| Formula | Symmetry | System | Functional | Remark | Result |
|---|---|---|---|---|---|
| amorphous 2:1:3 indium-gallium-zinc oxide | - | O atom (neighbours Zn at 1.91 Å (which has 4 O), Zn at 1.97 Å (4 O), Zn at 2.01 Å (4 O), Ga at 2.15 Å (5 O); 2.49 Å from the defect) at interstitial H (charge 0; as H on metal; nearest metals Zn at 1.7 Å, In at 2.0 Å, Zn at 2.8 Å, Zn at 2.9 Å and Zn at 3.0 Å) | LAK on r2SCAN geometries | a learned potential made the glass; the structure isn't a minimum in HSE06; this form is never the stable one in HSE06 | oxygen-17 isotropic hyperfine coupling (HFC) -21.9 MHz; ¹⁷O hyperfine coupling A$_{xx}$ (smallest-magnitude principal value) -6.0 MHz; intermediate-magnitude principal value of the ¹⁷O hyperfine tensor -6.2 MHz; ¹⁷O hyperfine principal value (largest in magnitude) -53.4 MHz |
| Ni(CH3NC(CH3)NCH2) adsorbed on Ni/Si-terminated NiSi(111) | - | - | rev-vdW-DF2 | - | nearest-neighbour Ni_ads–Si_surf distance 2.20 angstrom; shortest Ni(adsorbate)–Ni(surface) bond length 2.57 angstrom; nearest-neighbour C_ads–Si_surf distance 1.95 angstrom; nearest-neighbour N_ads–Si_surf distance 1.82 angstrom; longest C–N bond in the adsorbed species 1.47 angstrom; d(C–C) in the adsorbate 1.50 angstrom |
| ordered Hf$_{0.5}$Zr$_{0.5}$O$_2$ | Cmmm | interstitial W atom | r2SCAN with HSE06 band edges | a lower state may be missing; the carriers may be the host's own; a charge may not be stable; a further charge may be stable | lowest stable charge state -4 e |
| clean Si(001) 2×1 | - | reaction GeH4(g) → GeH3* + H* (dissociative adsorption; GeH3 goes to the Ge atom and H to the Si atom) at the two atoms of one dimer (bare Si and bare Ge), in-plane supercell area 2.36 nm² | rev-vdW-DF2//r2SCAN+rVV10 | not checked against measurements | ΔE$_{ads}$ before reaction (negative if bound) -0.47 eV; energy of reaction, from isolated reactants to product -1.81 eV |